Calculated properties

Formula, Symmetry, Case, Theory, Remark, Result
clean InAs(001)-β2(2×4), -, "reaction PH3(g) → PH2* + H* (dissociative adsorption; PH2 goes to the In atom and H to the As atom) at a threefold atom at the trench's edge and the dimer atom that it bears (bare In and bare As), 2.96 nm² cell", HSE06-D3(BJ)//r2SCAN+rVV10, r2SCAN+rVV10 missed its lab check on barriers, ΔE‡ (from the adsorbed state) 1.24 eV; TS energy vs. separated reactants 0.45 eV; reverse barrier 1.21 eV
monoclinic HfO2, P21/c, "Sc on Hf's site next to Y on Hf's site, in its lowest form at each charge", DD-r2SCAN, not checked against measurements, "relaxation volume in charge state 0 8.7 Å^3; biaxial strain coefficient of the formation energy, (001) plane, tensile strain positive, charge state q = 0 -140 meV/%; ∂E_form/∂ε for [100] uniaxial loading with free lateral relaxation, tensile strain positive, charge 0 -85 meV/%"
zinc blende GaP, -, "Zn_{Ga}–V_{P} pair, charge +1, spin 1/2, about C3v symmetry, nucleus: Ga with 4 P at 2.36 to 2.39 Å, 3.68 Å from the atom with the most spin, mean of 6 alike", r2SCAN on HSE06 geometries, this charge is never the stable one, net unpaired spin inside the atomic Voronoi polyhedron 0.007 electrons
NH₂NH adsorbed on Ru(0001) precovered with 2.0 tmm per nm², -, "1.02 nm² cell, tmm: trimethylenemethane", rev-vdW-DF2, this method missed its lab check on clean surfaces, formation energy relative to NH₃(g) and H₂(g) 0.28 eV; change in E_ads with respect to the pristine surface (positive = less strongly bound) 0.24 eV
Ga replacing Al near the interface of an amorphous Al₂O₃ layer on amorphous InGa₃Zn₂O₈, -, "2.0 Å into the amorphous Al2O3 from interface 2, at a site bonded to 4 O", HISS, one site in one model; the same calculation in HSE06 missed its lab check, "ε(+1/0) − E_VBM, a-InGa₃Zn₂O₈ 1.40 eV"
ferroelectric LiTaO₃, -, Ag_{Li} center, DD-RSH-CAM, -, "nearest-neighbour distance d_NN of Ag (neighbour: O), charge +1 2.12 Å; off-centre displacement of the Ag atom at charge +1 0.03 Å; nearest-neighbour distance d_NN of Ag (neighbour: O), charge 0 2.20 Å; off-centre displacement of the Ag atom at charge 0 0.46 Å"
gas-phase dissociative ionization e⁻ + Ti(OtBu)4 → Ti(OtBu)3 + OtBu⁺ (rearranged) + 2 e⁻, -, -, r2SCAN-D4//ωB97X-D3(BJ), not checked against measurements, thermochemical threshold at 0 K 10.20 eV
HfZrO₄, "Pc, No. 7", "V_{O}–Hᵢ pair, on the O site with 1 Hf + 2 Zr neighbours at a mean 2.11 Å, net spin 0 μB at charge -1 and 1 μB at charge -2, in a metastable form at charge -1", DD-r2SCAN, a lower electronic state was found; the host also self-traps holes; such values missed their lab check, "photon energy of vertical emission on hole capture at charge -2, if radiative 4.39 eV; E_opt (vertical), hole photoionization to the valence band from charge -1 6.33 eV"
Mg dopant on the Hf site at the 180° (100) domain wall in orthorhombic Pca2_1 HfO₂, -, "with the tetragonal pattern kept and the polar layers in register, charge -2, defect at (0, 0, 0) of the non-polar parent's cell, one defect per 51 Å² of wall, wall moving with oxygen staying in its cation tetrahedron", r2SCAN on r2SCAN+rVV10 geometries, "not checked against measurements; the fixed cell favours places midway through a step; depends on the cell's width; uncorrected for its images' field, which can attract the wall", "domain-wall step barrier through the defect, easier direction 0.289 eV; energy barrier for the domain wall to step through the defect in the harder direction 0.294 eV; E_a for domain-wall motion past the defect (overall, easy direction) 0.343 eV; overall barrier to wall passage through the defect, higher-barrier direction 0.346 eV"
zircon-type HfSiO₄, -, "F_{O}–N_{O} pair, charge -1, spin 1/2, about Cs symmetry, nucleus: O with 1 Si at 1.64 Å and 2 Hf at 2.07 to 2.34 Å, 2.88 Å from the atom with the most spin, mean of 2 alike", DD-PBE0 on HSE06 geometries, this charge is never the stable one, Fermi contact hyperfine coupling a_iso of ¹⁷O -46.4 MHz; anisotropic part b of the ¹⁷O hyperfine interaction (A∥ = a_iso + 2b) -9.25 MHz; C_Q(¹⁷O) -2.94 MHz; net unpaired spin inside the atomic Voronoi polyhedron 0.067 electrons
gaseous BEt3, -, name: triethylborane, binary-encounter-Bethe (BEB) theory on G0W0 levels//ωB97X-D3(BJ), not checked against measurements, total ionization cross section at an incident electron energy of 100 eV 19.9 Å²; total ionization cross section at an incident electron energy of 200 eV 15.5 Å²; total ionization cross section at an incident electron energy of 500 eV 8.96 Å²; total ionization cross section at an incident electron energy of 1000 eV 5.40 Å²
the intermediate in the aqueous cleavage of the Si-O bond of Si(OSiH3)(CH3)2-OSiH3 (a cluster model of a low-k organosilicate) by HF with HCl, -, "3 further explicit waters, etchant at 1 mol/L, its parts already together, associative path; at this point: adduct", B3LYP-D4/C-PCM, -, Si–O distance to the leaving group 2.090 Å; silicon–fluorine distance in the new bond 1.776 Å; angle subtended at the central atom by the added group and the leaving group 174 deg
Li at an Ta site in a-Ta₄N, -, mean over sites, DFT-r2SCAN, not checked against measurements; a learned potential made the glass; only 2 sites gave a value; sites were chosen for an easy hop of the host's atom, "dopant–vacancy pair binding energy, adjacent Ta vacancy, positive if attractive -0.22 eV; vacancy exchange barrier with a neighboring Ta vacancy 0.25 eV"
bixbyite In2O3, Ia-3, "As on O's site, net spin 1 μB at charge +2 and 0 μB at charge +1", DFT-HSE06, it has rearranged away from the named sites; one charge is never the lowest (negative U), double donor level (2+/1+) above E_v 1.51 eV; double donor level (2+/1+) below E_c 1.09 eV
"amorphous mixed oxide of indium, gallium and zinc in the atomic proportions 1:3:2", -, "Ga atom (bonded to 4 O; 3.20 Å from the defect) (the higher in coupling of 2 such) at an O vacancy holding one H (charge +1; as H on metal; the missing O was bonded to 3 Ga; nearest metals Ga at 1.8 Å, Ga at 1.8 Å, Ga at 3.3 Å, Ga at 3.4 Å and Ga at 3.4 Å)", DFT-r2SCAN, "such values missed their lab check; a learned potential made the glass; the sign means little, as η is near 1", NQCC C_Q for Ga-71 -17.6 MHz; asymmetry η_Q of the quadrupole coupling tensor 0.97
H-covered Si(110) (one H on each first-layer Si) after incorporating 0.8 HF units per nm² of surface, -, "recoil ejection of H from the surface, kick along the outward normal to the H atom, which has 1 H-Si bond to the surface and lies 1.14 Å below the highest atom, 1.25 nm² cell at 0 K", r2SCAN molecular dynamics, this method missed its lab check on differences between elements' cohesive energies, critical recoil energy 3.90 eV; threshold recoil energy as a multiple of the removal energy without relaxation 1.06